Simulation summary

| Compound | Symmetry | Case | Functional | Calculated Eg^dir [eV] | expt. |
|---|---|---|---|---|---|
| R-Nb2O5 | - | - | LAK | 3.381 | Nb2O5 (orthorhombic, Pbam): band gap = 3.5 eV |
| GaAlAsSb | R3m | (11-20) surface, 4.2 Å film | HSE06@PBE | 2.140 | - |